First-principles data

α-cristobalite SiO₂(101) with 4.9 single Si-OH groups per nm², reaction O-SbBr2* + H2O → O-SbBr(OH)* + HBr (co-reactant's ligand exchange; following O-H* + SbBr3 → O-SbBr2* + HBr; the grafted Sb is bonded to one O of the surface), 1.63 nm² surface cell; transition-state theory on ωB97M-V//r²SCAN+rVV10 (remark: r2SCAN+rVV10 missed its lab check on barriers; a barrierless path may exist; a lower path may exist; the products lie above the transition state); common logarithm of the barrier-crossing frequency per free site, in s⁻¹, from the gas at 1 Torr and 100 °C: -3.3; common logarithm of the barrier-crossing frequency per free site, in s⁻¹, from the gas at 1 Torr and 200 °C: -2.4; common logarithm of the barrier-crossing frequency per free site, in s⁻¹, from the gas at 1 Torr and 300 °C: -1.8; common logarithm of the barrier-crossing frequency per free site, in s⁻¹, from the gas at 1 Torr and 400 °C: -1.4; log10 k (s⁻¹) for barrier crossing from the adsorbed state, 100 °C: -0.2; log10 k (s⁻¹) for barrier crossing from the adsorbed state, 200 °C: 2.3